monoclinic HfO2 (space group P21/c), interstitial W, charge -3, spin 1/2, about C1 symmetry, nucleus: W with 4 O at 2.09 to 2.23 Å and 6 Hf at 2.57 to 2.75 Å, part of the defect and with the most spin / DFT-HSE06 (remark: transition-metal guests' couplings missed their lab check; this charge is never the stable one; the orbital term is left out, and may be large; the isotropic part lacks core polarization; in a test radical the isotropic part was over 25% off the all-electron value) / anisotropic ¹⁸³W hyperfine coupling constant b (A∥ = a + 2b): 23.8 MHz
rutile TiO2 (space group P42/mnm), W on Ti's site, charge +1, spin 1/2, about D2h symmetry, nucleus: W with 6 O at 1.91 to 1.98 Å, part of the defect and with the most spin / DFT-HSE06 (remark: transition-metal guests' couplings missed their lab check; the orbital term is left out, and may be large; the isotropic part lacks core polarization; in a test radical the isotropic part was over 25% off the all-electron value) / anisotropic ¹⁸³W hyperfine coupling constant b (A∥ = a + 2b): -30.2 MHz
β-gallium(III) oxide, W(Ga) center, charge +2, spin 1/2, on the Ga site with 6 O at a mean 2.00 Å, about Cs symmetry, nucleus: W with 6 O at 1.91 to 2.07 Å, part of the defect and with the most spin / DD-PBE0 on HSE06 geometries (remark: transition-metal guests' couplings missed their lab check; the orbital term is left out, and may be large; the isotropic part lacks core polarization) / anisotropic ¹⁸³W hyperfine coupling constant b (A∥ = a + 2b): -35.4 MHz
InGaZnO4 (space group P2/m), W on In's site next to a vacancy of Ga, Ga and Zn ordered in rows, charge +1, spin 1/2, on the In site with 6 O at a mean 2.19 Å, about C1 symmetry, nucleus: W with 7 O at 1.79 to 2.41 Å, part of the defect, 4.52 Å from the atom with the most spin / r2SCAN on HSE06 geometries (remark: transition-metal guests' couplings missed their lab check; not fully relaxed; the isotropic part lacks core polarization; in a test radical the isotropic part was over 25% off the all-electron value) / anisotropic ¹⁸³W hyperfine coupling constant b (A∥ = a + 2b): -0.03 MHz